Calculated properties

## indium gallium oxide (amorphous, 3 In per 1 Ga), O atom (bonded to 2 In and 1 Ga; 2.46 Å from the defect) at interstitial H (charge -1; as H on metal; nearest metals Ga at 1.5 Å, Ga at 3.0 Å, In at 3.0 Å, Ga at 3.1 Å and Ga at 3.2 Å)
r2SCAN results
remark: such values missed their lab check; a learned potential made the glass; usually not the lowest form at this charge
quadrupole coupling C_Q of ¹⁷O: 5.94 MHz
field-gradient asymmetry η: 0.31

## reaction Ta((CH3)3CN)(N(CH3)2)3(NH)* → Ta((CH3)3CN)(HN(CH3)2)(N(CH3)2)2N* on N-terminated ε-TaN(10-11)
rev-vdW-DF2 results
N-H distance in the transition state (breaking bond): 1.21 Å
N-H distance in the transition state (forming bond): 1.38 Å
magnitude of the transition state's imaginary frequency (rigid slab): 1052 cm-1
net Bader charge on the adsorbate in the transition state: -1.12 e
zero-point correction to the forward barrier: -0.08 eV

## elementary step AlH2(CH2CHCH2)* → AlH(CH2CHCH2)* + H* at the Al/Ir-terminated (110) surface of IrAl
harmonic transition-state theory on optB88-vdW//rev-vdW-DF2 results
remark: the same calculation in rev-vdW-DF2 missed its lab check on barriers
log10 of the backward rate constant in s⁻¹ (300 °C, per site at unit coverages): 12.4
log10 of the reaction probability per collision from the gas (300 °C): 0.0

## Mo3Si (Pm-3n), off-center H on the Mo site
r2SCAN + defect scattering theory results
remark: not checked against measurements
residual resistivity in the dilute limit: 19.4 μΩ cm per at.%

## gas-phase reaction GaH2(OEt) → GaH(OEt) + H
a collision-limit estimate on CCSD(T)//PBE0-D3(BJ) results
remark: not checked against measurements
log10 of an upper bound on the high-pressure rate constant in s⁻¹ (200 °C): -20.5
log10 of an upper bound on the high-pressure rate constant in s⁻¹ (300 °C): -14.0
log10 of an upper bound on the high-pressure rate constant in s⁻¹ (400 °C): -9.4

## zinc-blende AlAs (F-43m), defect pair of a C-for-As substitution and an O-for-As substitution, most favourable atomic arrangement for each defect charge
HSE06 results
remark: not checked against measurements
change in formation energy at a hydrostatic volume change of -1.5% (charge 0): -351 meV
change in formation energy at a hydrostatic volume change of +1.5% (charge 0): 335 meV
change in formation energy at -2% biaxial strain in the (001) plane in the most favourable orientation (charge 0): -552 meV
change in formation energy at +2% biaxial strain in the (001) plane in the most favourable orientation (charge 0): 374 meV
change in formation energy at -1% strain under uniaxial stress along [110] in the most favourable orientation (charge 0): -172 meV
change in formation energy at +1% strain under uniaxial stress along [110] in the most favourable orientation (charge 0): 31 meV

## interstitial O in amorphous In-Ga-Zn oxide (In:Ga:Zn = 2:1:3), at a site where it rests at charge 0 as a peroxide ion, with O bonded to Zn at 1.95 Å, Zn at 2.13 Å, In at 2.24 Å, and O bonded to Zn at 2.02 Å, Ga at 2.16 Å, Zn at 2.47 Å
HISS results
remark: a learned potential made the glass; not checked against measurements, and a related check on crystals missed; a single hole may be bound too weakly; one site in one model; includes a lasting rearrangement of the glass; a lower form of another sort isn't counted
transition level below conduction band (-1/-2): 1.69 eV
transition level above valence band (-1/-2): 1.43 eV

## gaseous NbMe, name: methylniobium
PBE0-D3(BJ)//ωB97X-D3(BJ) results
remark: not checked against measurements
vertical ionization energy: 6.86 eV
adiabatic ionization energy: 6.76 eV
vertical electron affinity: 0.47 eV